DFT results

* trigonal zinc selenide ZnSe₂ in P3̄m1: PBE+D3(BJ) density 6.327 g/cm^3, ⟨dNN⟩ 2.577 Å, unit-cell parameter a 3.784 Å, length of lattice vector c 4.726 Å, closest interatomic contact involving zinc 2.577 Å
* Li2BiH5 in I4/m: SevenNet-l3i5+D3(BJ) (machine-learned potential) (remark: doubtful: it relaxed to a cell whose proportions differ from the given one's by over 8%; without LO-TO splitting) highest optical phonon frequency at Γ 1462 cm⁻¹
* trigonal niobium molybdenum rhenium sulfide NbMo₂ReS₈ in P3m1, under biaxial strain of -1.5% in the (0001) plane: r2SCAN+rVV10 (remark: doubtful) max. atomic spin moment ms 0.657 μ_B
* zirconium tin selenide ZrSn₂Se₆, isolated sheet: DFT (LDA) electron affinity (EA) 5.80 eV